First-principles data

| formula | symmetry | system | functional | calculated band gap [eV] |
|---|---|---|---|---|
| tetragonal ordered SrTe0.25Se0.75 | P4/mmm, #123 | - | CAM-B3LYP | 5.57 |
| Mn6ZnSnN2 | P4/mmm | +3% uniaxial strain along [100] | DFT-HSE06 | 0.00 |
| triclinic C14H14N4O6 | P-1, #2 | - | DD-RSH-CAM | 5.97 |
| CsLiZnTe2 | I-4m2 | - | DFT-HSE06 | 2.53 |
| Na2InFeO4 | P2/m | - | DFT-HSE06 | 3.45 |
| MgZnCo4S8 | F-43m | - | evGW@r2SCAN | 1.72 |
| tetragonal AlCaIrTi | P4/nmm, #129 | - | LAK | 0.00 |
| MnVSe3 | P21/m | +0.75% biaxial strain in the (001) plane | DFT (LDA) | 0.00 |
| MgAgAs-type ErNiSb | - | - | WC | 0.00 |
| tetragonal Co4Ge3Ti | I4/mmm, #139 | +2.4% biaxial strain parallel to (001) | DFT-PBEsol | 0.00 |
| orthorhombic LuOPV | Pmma, #51 | lattice parameters set to LuVAsO values | DFT-HSE06 | 1.30 |
| trigonal BaMg2O8P2 | P-3, #147 | - | HSE03 | 6.40 |
| Rh2CoPtAl4 | R-3m | +1% biaxial strain in the (0001) plane | DFT-r2SCAN | 0.00 |
| monoclinic Fe5Ni4Si3 | C2/m, #12 | - | DFT-HSE06 | 0.00 |
| monoclinic Al5CoNiTi4 | Pm, #6 | -3% equibiaxial strain in (010), other strain components zero | DFT-PBEsol | 0.00 |
| Ru2Co4Ag | R3m | - | DFT-PBEsol | 0.00 |